Computed values

Si, complex formed by an In substitutional and the C interstitial, q = -1, point group Cs | r2SCAN | average C–Si bond length (3 bonds of the defect C, 64-site supercell, single k-point) 1.769 Å | net spin magnetic moment 0 μ_B
sinoite (Si2N2O), complex formed by C on the N site and an O vacancy, charge state 0, C1 symmetry | HSE06 at r2SCAN's lattice | ⟨d(C–Si)⟩ over 3 Si neighbors of the defect C 1.829 Å